Task: estimate the SevenNet-l3i5 (machine-learned potential) result for Ga3BP2Sb2 (Cm).
Answer: mean atomic volume 22.0 Å^3/atom

Task: estimate the DFT (PBEsol) result for MnOs4Co2Pd (I4/mmm).
Answer: mass density 16.68 g/cm3, mean NN distance 2.571 angstrom, cell length a 6.173 angstrom, c-axis lattice parameter 5.437 angstrom and Os-site bond length averaged over the 8 nearest neighbours 2.571 angstrom

Q: What does DFT (PBEsol) give for BaSbAsO6 (P-31m) (remark: doubtful: two programs disagree under PBEsol)?
A: The hole effective mass (harmonic mean over directions) is 3.474 m0.

Task: estimate the DFT (PBEsol) result for MgGa2GeN4 (Pmm2) (on the lattice of MgGa2SnN4).
Answer: Voigt–Reuss–Hill shear modulus 83.52 GPa, VRH-averaged elastic modulus E 200.4 GPa, Poisson's ratio (Hill) 0.200, speed of sound (longitudinal, polycrystalline) 6.810 km/s and transverse elastic wave velocity in the polycrystal 4.172 km/s

Task: estimate the HSEsol result for Si2SSe3 (C2/m) (C2/m order with 0% unlike pairs) (remark: doubtful: it includes the strain energy of another functional's geometry).
Answer: total-energy difference E − E(ordered Cm) 0.541 meV atom⁻¹

Q: What does rev-vdW-DF2 give for SnSi3Sb4S4 (P1)?
A: The enthalpy of formation is -0.22 eV/atom.

Q: What does DFT (LDA) give for BaPbTaNbO6 (F-43m)?
A: The DOS near E_F (about ±0.2 eV) is 0.304 states/eV per atom.

Task: estimate the r²SCAN50 result for Ga2Al2NAs3 (P-4m2).
Answer: calculated E_g^dir 3.475 eV

Task: estimate the DFT (r2SCAN) result for copper(I) dicyanamide (Pnma) (+1% biaxial strain in the (001) plane).
Answer: mean atomic volume 13.7 Å^3/atom

Task: estimate the DFT (r2SCAN) result for Mn3FePd2Ni6 (Pmm2).
Answer: mean atomic volume 12.3 Å^3/atom

Task: estimate the CHGNet 0.3.0 (machine-learned potential) result for Li2HgGeS2Se2 (Fmm2) (-1% biaxial strain in the (001) plane).
Answer: mean atomic volume 24.1 Å^3/atom

Q: What does MACE-MPA-0 (machine-learned potential) give for silver gallium selenide (Ama2)?
A: The enthalpy of formation is -0.41 eV/atom.
When AgGaSe2 (I-42d) is measured, the formation enthalpy is -239.4 kJ/mol (298 K, EMF).